We ran PBE0-D3(BJ) on gaseous WF4 and found that its W-F bond length (central atom to ligand) is 1.821 Å, its IAO charge on the central W is 1.69 e and its q_Bader(W), central atom is 2.49 e.

When the reaction O-[C4H12NSi]* + MoCl5 → O-MoCl4* + [C4H12NSi]Cl at a full inhibitor layer of bis(dimethylamino)dimethylsilane (bound by SiMe2(NMe2)2 + H* → SiC4H12N* + C2H7N; 1.4 per nm²), less one molecule per cell, on Cu2O(100) with a bridging OH density of 5.6 nm⁻², as a model of the native oxide on Cu (A = 1.43 nm², P = 10 Pa) is calculated with transition-state theory on optB88-vdW//r2SCAN+rVV10 (remark: not checked against measurements; with estimated vibrations), the lg(r_net / s⁻¹) per site, competing pathways excluded, T = 250 °C is -14.4, the lg(r_net / s⁻¹) per site, competing pathways excluded, T = 400 °C is -8.2 and the lg(r_net / s⁻¹) per site, competing pathways excluded, T = 550 °C is -4.2.

We ran HISS on a-In-Zn-O (In:Zn = 1:1) containing an H_i defect (EF = EC, 28 sampled sites capable of trapping electrons) (remark: a learned potential made the glass) and found that its fraction of sites with thermodynamically stable charge state +1 is 96 % and its fraction of sites with thermodynamically stable charge state -1 is 4 %.

When the reaction Hf(NMe2)4 → Hf(NMe2)3* + NMe2* (Hf(NMe2)4 = tetrakis(dimethylamido)hafnium) on hydroxylated (-111) surface of monoclinic ZrO2, with 4.5 bridging OH groups per nm² (lateral cell area: 1.33 nm²) is calculated with rev-vdW-DF2//r2SCAN+rVV10 (remark: r2SCAN+rVV10 missed its lab check on barriers), the ETS − E(separated reactants) is -1.17 eV.

When the reaction O-H* + BCl3 → O-BCl2* + HCl on amorphous SiO2 surface with an OH density of 4.1 nm⁻² (A = 1.45 nm², P = 10 Pa) is calculated with transition-state theory on HSE06-D3(BJ)//r2SCAN+rVV10 (remark: r2SCAN+rVV10 missed its lab check on sticking probabilities; one patch of a glass that a learned potential made; the slab has a lower form), the Arrhenius activation energy at 250 °C, relative to the adsorbed state is 0.34 eV, the log10 of the rate constant from the adsorbed state in s⁻¹ at 250 °C is 9.7, the log10 of the backward rate constant (s⁻¹) at 250 °C is 8.5 and the log10 of the reactive sticking probability at 250 °C is -0.2.

We ran ωB97M-V//ωB97X-D3(BJ) on the gas-phase dissociation ScH2(NH2)⁺ (rearranged) → ScH(NH2)⁺ (rearranged) + H (remark: not checked against measurements; a ground state's spin is unsure) and found that its energy of dissociation at 0 K is 2.60 eV.

When the silicon–silicon complex (Si_Hf–Si_Hf) in monoclinic hafnium dioxide (space group P2_1/c, no. 14) (charge 0, C1 symmetry, local vibrational mode: the highest of 2, mainly a stretch of O-Si) is calculated with r2SCAN meta-GGA (remark: its lab check passed, but had no case like this), the ν_harm is 938 cm-1, the ω_harm (both defect Si atoms as ³⁰Si instead of ²⁸Si) is 934 cm-1 and the harmonic vibrational frequency with ¹⁸O substituted for ¹⁶O at an O site 1.65 Å from the defect Si atom is 900 cm-1.

When subsurface C interstitial in Ru(10-10) (C in its lowest-energy position at 2.15–4.3 Å depth, 1.4 atoms nm⁻²) is calculated with rev-vdW-DF2, the maximum host-atom displacement is 0.16 Å and the host strain energy E_strain is 0.72 eV.

We ran transition-state theory on HSE06-D3(BJ)//r2SCAN+rVV10 on the reaction O-H* + HfCl4 → O-HfCl3* + HCl at a full inhibitor layer of bis(dimethylamino)dimethylsilane (bound by SiMe2(NMe2)2 + H* → SiC4H12N* + C2H7N; 2.0 per nm²), less one molecule per cell, on amorphous TiO2 surface with an OH density of 4.1 nm⁻² (A = 1.46 nm², P = 10 Pa) (remark: not checked against measurements; from a constrained structure, not a true saddle; one patch of a glass that a learned potential made; with estimated vibrations) and found that its lg(r_net / s⁻¹) per site, competing pathways excluded, T = 150 °C is 4.1, its lg(r_net / s⁻¹) per site, competing pathways excluded, T = 250 °C is 4.1 and its lg(r_net / s⁻¹) per site, competing pathways excluded, T = 350 °C is 4.1.

When the elementary step MoO2Br* → MoO2* + Br* on Si-terminated MoSi2(10-11) (hexagonal phase) is calculated with harmonic transition-state theory on r2SCAN+rVV10//rev-vdW-DF2 (remark: the same calculation in rev-vdW-DF2 missed its lab check on barriers), the log10 of the forward rate constant in s⁻¹ at 200 °C is 5.5, the log10 of the forward rate constant in s⁻¹ at 300 °C is 6.7 and the log10 of the forward rate constant in s⁻¹ at 400 °C is 7.5.

We ran r2SCAN+rVV10 on a C atom (in C2H3O; bonded to 3 H and C) of reacted acetic acid (split into C2H3O (on Ta) and OH (on Ta)) on bare Ta(110) slab (θ = 0.81 nm⁻²) (remark: other products may be lower) and found that its C-H bond distance is 1.09 Å, its d(C–C) is 1.50 Å and its vertical position with respect to the top non-H surface atom prior to adsorption is 3.0 Å.

We ran LAK on r2SCAN geometries on a Ga atom (neighbours O at 1.85, 1.86 and 1.87 Å; nearest metal Zn at 2.74 Å; 2.48 Å from the defect) with the most spin in its sphere at an O vacancy holding one H (charge 0; as H on metal; the missing O was bonded to 3 Ga; nearest metals Ga at 1.9 Å, Ga at 1.9 Å, Ga at 2.5 Å, Ga at 3.3 Å and Ga at 3.3 Å) in amorphous In-Ga-Zn oxide (In:Ga:Zn = 1:3:2) (remark: a learned potential made the glass; this form is never the stable one in HSE06) and found that its spin-up minus spin-down s-electron count in the atomic PAW sphere is 0.091 electrons, its np↑ − np↓ within the atomic PAW sphere is 0.097 electrons and its d-projected spin population within the atomic PAW sphere is 0.010 electrons.

When C on O's site next to F on O's site in beta-Ga2O3 (space group C2/m) (charge 0, spin 1/2, on the O site with 3 Ga at a mean 1.91 Å and the O site with 3 Ga at a mean 1.87 Å, about C1 symmetry, nucleus: O with 3 Ga at 1.84 to 1.95 Å, 2.81 Å from the atom with the most spin) is calculated with DD-PBE0 on HSE06 geometries (remark: this charge is never the stable one), the Fermi contact hyperfine coupling a_iso of ¹⁷O is -26.9 MHz, the axial component of the ¹⁷O hyperfine tensor, (A∥ − A_iso)/2 is -6.29 MHz, the ¹⁷O quadrupole coupling constant is 6.49 MHz and the integrated spin magnetization in the atom's Voronoi volume is 0.044 electrons.

When a carbon substitutional on boron (C_B) in c-boron nitride is calculated with HSE06 hybrid DFT, the nearest-neighbour C–N distance, charge state -1 is 1.47 Å and the off-center distance of the C dopant, charge state -1 is 0.66 Å.

We ran r2SCAN on HSE06 geometries on a vacancy of N in wurtzite AlN (space group P63mc) (charge 0, spin 1/2, about Cs symmetry, nucleus: Al with 3 N at 1.88 to 1.90 Å, with the most spin) (remark: the isotropic part lacks core polarization) and found that its ²⁷Al isotropic hyperfine coupling constant is 207 MHz and its axial part b of the aluminum-27 hyperfine interaction (A∥ = A_iso + 2b) is 15.6 MHz.

We ran r2SCAN meta-GGA on F on O's site in a stack of orthorhombic Hf0.5Zr0.5O2 between W(001) electrodes with 6.0 more O per nm² (2.4 Å from the terminating plane of the electrode at interface 1, local bonding 1 W + 2 Zr, density per area 7.5×10¹³ cm⁻²) (remark: one site in one model) and found that its number of electrons the electrode gains from the defect, from Bader analysis is 0.48, its d_min of the F atom (bond to Zr) is 2.05 Å and its net Bader charge of the F atom is -0.79 e.